DFT results

HSE06-D3(BJ)//r2SCAN+rVV10 run on bare In0.5Ga0.5As(110), etch step *AsH + HF(g) → F (on 1 Ga) + *AsH-H (HF splitting its H-F bond; once the site has reacted with 1 HF), 1.46 nm² cell (remark: not checked against measurements; other bonds change too; the alloy is an ordered stand-in) finished: reaction energy of the same dissociation, from separated reactants to the lowest product found (bonding may differ from the equation) = -0.42 eV
HSE06-D3(BJ)//r2SCAN+rVV10 run on clean amorphous Al₂O₃ surface, etch step *AlF2 + HF(g) → *AlF2-F + H (on 1 O), where F is shared with Al (HF splitting its H-F bond; once the site has reacted with 2 HF), at a site with one Al that starts bonded to F at 1.67, F at 1.75, O at 1.87, O at 1.89 and O at 1.94 Å, 1.11 nm² cell (remark: not checked against measurements; one patch of a glass that a learned potential made; other bonds change too) finished: reaction energy of the same dissociation, from separated reactants to the lowest product found (bonding may differ from the equation) = -1.41 eV